DFT results

[HSE] IrYO4 (P21/c): theoretical band gap = 1.19 eV